ordered AlP$_{0.2}$As$_{0.4}$Sb$_{0.4}$ (space group R3m); GGA-PBE; conduction-band effective mass: 0.12 m₀
GeSi$_{2}$O$_{6}$ (space group C2), -1.2% [001] uniaxial strain; DFT-LDA; conduction-band effective mass: 0.59 m₀
cubic SrHfO3 (space group Pm-3m); GGA-PBEsol; conduction-band effective mass: 0.48 m₀
ordered SnS$_{0.5}$Se$_{0.5}$, 2D slab; GGA-PBE (remark: doubtful); conduction-band effective mass: 0.16 m₀
ordered InSe$_{0.5}$S$_{0.5}$ (space group P$\bar{6}$m2); PBE+D3(BJ); conduction-band effective mass: 0.10 m₀
YLuSi2O7 (space group C2/m); r2SCAN meta-GGA; conduction-band effective mass: 0.51 m₀
Mo2S3Se (space group P3m1), -3% uniaxial strain along [0001], other dimensions held; GLLB-SC; conduction-band effective mass: 0.55 m₀
ordered SrTi$_{0.5}$Zr$_{0.5}$O$_{3}$ (space group P4/mmm); PBE+U (remark: doubtful); conduction-band effective mass: 0.89 m₀
PbMgS2 (space group R3m); GLLB-SC; conduction-band effective mass: 0.61 m₀
CsCdIBr$_{2}$ (space group P4/mmm), at the lattice parameters of CsPbIBr$_{2}$; r2SCAN+D3(BJ); conduction-band effective mass: 0.14 m₀
YScTa$_{2}$O$_{8}$ (space group P2), under biaxial strain of +1.6% in the (001) plane, other dimensions fixed; AM05 (remark: doubtful); conduction-band effective mass: 2.50 m₀
ordered Sn$_{0.5}$Ge$_{0.5}$Se$_{0.5}$Te$_{0.5}$ (space group R3m), (11$\bar{2}$0)-plane biaxial strain: -1%; GGA-PBE (remark: doubtful: the gap is so narrow that the bands may be inverted); conduction-band effective mass: 0.35 m₀